| Formula | Space group | System | Theory | Work function [eV] |
|---|---|---|---|---|
| YRhIr | Imma | (101) surface, ending in half a plane of Ir over Y | r2SCAN meta-GGA | 3.1 |
| CrVB$_3$ (131) | Cmcm, orthorhombic | terminated by B over CrB$_2$ | r2SCAN meta-GGA | 4.8 |
| orthorhombic perovskite calcium ruthenium trioxide (001) | - | terminated by 2 O over O | r2SCAN meta-GGA | 4.2 |
| HgAg$_2$GeTe$_2$Se$_2$ (010) | Fmm2, orthorhombic | terminated by Te over 2 Ag | r²SCAN+rVV10 | 5.3 |
| In$_9$Ba$_{19}$N$_9$ (11-1) | C2/m, monoclinic | terminated by Ba over BaIn, Ba and In | r²SCAN+rVV10 | 2.3 |
| Sc3PN | Cmcm | (001) surface, ending in Sc over N | r2SCAN meta-GGA | 2.7 |
| L10 TiGa | P4/mmm | (110) surface, ending in TiGa over TiGa | r2SCAN meta-GGA | 4.1 |
| GaAu$_3$Ca (111) | Pa-3, cubic | terminated by 3 Au over 3 Ga | r2SCAN meta-GGA | 4.2 |
| Nb5Ga3 | I4/mcm | (110) surface, ending in Nb2Ga2 over 2 Nb | r2SCAN meta-GGA | 4.3 |
| Mg$_9$LaSr$_2$ (10-11) | R-3m, rhombohedral | terminated by Sr over Mg | r2SCAN meta-GGA | 2.9 |
| Fe$_4$ZrSi$_2$ (010) | Pnnm, orthorhombic | terminated by Fe over Fe and Si | r2SCAN meta-GGA | 4.1 |
| α-IrV (010) | - | terminated by 2 V over Ir | r2SCAN meta-GGA | 4.7 |
| ZnV$_4$GeC$_2$ (10-11) | P-6m2, hexagonal | terminated by Ge over V and C | r2SCAN meta-GGA | 4.1 |
| Cd$_2$HgO$_3$ (011) | Imm2, orthorhombic | terminated by Hg over O | r2SCAN meta-GGA | 4.8 |
| BiAuPd$_2$ (111) | Fm-3m, cubic | terminated by half a layer of Bi over Pd | r2SCAN meta-GGA | 4.5 |
| VTe4 | P4/mcc | (100) surface, ending in Te over Te and V | r²SCAN+rVV10 | 4.4 |